{"formula": "In-Ga-Zn oxide (amorphous, 2:1:3 metal atomic ratio)", "case": "17 O atoms (those within 4 Å of the defect) at an O vacancy with one H 2.6 Å away (charge -1; as H on metal; the missing O was bonded to 3 In and 1 Zn; the metals nearest to the vacant site are In at 1.8 Å, Zn at 2.3 Å, In at 2.3 Å, In at 2.6 Å and Zn at 2.8 Å)", "xc": "r2SCAN", "remark": "not checked against measurements; a learned potential made the glass; it may ionize in a larger cell; metals trap two of the electrons, and in HSE06 such forms are almost never as stable as charge +1; without the cell's charged background, about 0.2 eV higher per unit of positive charge", "average initial-state O 1s BE shift vs. the same atoms in the defect-free cell [eV]": -0.09}